{"formula": "Ni2Fe2O3(TeO3)2", "sg": "P321", "xc": "r2SCAN+U+rVV10", "volume [Å³ per atom]": 13}
{"formula": "MnNi6Be3Si2", "sg": "P4/nmm", "xc": "DFT-r2SCAN", "volume [Å³ per atom]": 10}
{"formula": "orthorhombic Y2Ge", "sg": "#62", "xc": "DFT-r2SCAN", "volume [Å³ per atom]": 26}
{"formula": "trigonal LaY2P3", "sg": "#164", "xc": "r2SCAN+rVV10", "volume [Å³ per atom]": 24}
{"formula": "Rb4NaGeO3(NH)(NH2)", "sg": "P-1", "xc": "DFT-r2SCAN", "volume [Å³ per atom]": 18}
{"formula": "triclinic MgCoO3", "sg": "#2", "xc": "r2SCAN+U", "volume [Å³ per atom]": 9}
{"formula": "ScIn5O4", "sg": "P2/m", "xc": "DFT-r2SCAN", "volume [Å³ per atom]": 18}
{"formula": "triclinic Co3Bi", "sg": "#2", "xc": "r2SCAN+rVV10", "volume [Å³ per atom]": 17}
{"formula": "hexagonal Cm6NiSb2", "sg": "#174", "xc": "DFT-r2SCAN", "volume [Å³ per atom]": 28}
{"formula": "cubic Au2MnIn", "sg": "#225", "xc": "DFT-PBEsol", "volume [Å³ per atom]": 17}
{"formula": "monoclinic Ti2WO6", "sg": "#11", "xc": "r2SCAN+U", "volume [Å³ per atom]": 13}
{"formula": "orthorhombic Mn3Co4Ge6", "sg": "#35", "xc": "DFT-r2SCAN", "volume [Å³ per atom]": 13}
{"formula": "CuV8O20", "sg": "C2", "xc": "DFT-r2SCAN", "volume [Å³ per atom]": 13}
{"formula": "tetragonal RaAg2Au4", "sg": "#136", "xc": "DFT-r2SCAN", "volume [Å³ per atom]": 22}
{"formula": "rhombohedral Fe5AlGeSi3", "sg": "#160", "xc": "DFT-r2SCAN", "volume [Å³ per atom]": 11}
{"formula": "monoclinic BiAuO(SO4)", "sg": "#14", "xc": "r2SCAN+rVV10", "volume [Å³ per atom]": 15}
{"formula": "orthorhombic ZrWO4", "sg": "#31", "xc": "DFT-r2SCAN", "volume [Å³ per atom]": 12}
{"formula": "tetragonal Sr2LaCoO5", "sg": "#129", "xc": "r2SCAN+U", "volume [Å³ per atom]": 14}
{"formula": "monoclinic VAu2N", "sg": "#6", "xc": "DFT-r2SCAN", "volume [Å³ per atom]": 13}
{"formula": "orthorhombic Bi2Co2O5", "sg": "#29", "xc": "r2SCAN+U+rVV10", "volume [Å³ per atom]": 15}
{"formula": "La2Ni2Se5", "sg": "P21/m", "xc": "r2SCAN+rVV10", "volume [Å³ per atom]": 22}
{"formula": "rhombohedral AgBi2SbO6", "sg": "#146", "xc": "r2SCAN+rVV10", "volume [Å³ per atom]": 14}
{"formula": "hexagonal Mg3BeFe8O16", "sg": "#186", "xc": "DFT-r2SCAN", "volume [Å³ per atom]": 10}
{"formula": "Ca2Y3Co5C5", "sg": "P42", "xc": "DFT-r2SCAN", "volume [Å³ per atom]": 16}